First-principles data

Q: What does HSE06 on r²SCAN geometries give for an O atom (bonded to 2 In and 1 Ga; 3.33 Å from the defect) at an O vacancy holding one H (charge +1; as H on metal; the missing O was bonded to 1 In, 1 Ga and 2 Zn; nearest metals Ga at 1.9 Å, Zn at 2.0 Å, In at 2.3 Å, Zn at 2.6 Å and Ga at 3.5 Å) in low-density a-InGaZnO$_{4}$ model with ρ = 5.53 g·cm⁻³ (remark: such values missed their lab check; a learned potential made the glass)?
A: The quadrupole coupling C_Q of ¹⁷O is 4.69 MHz.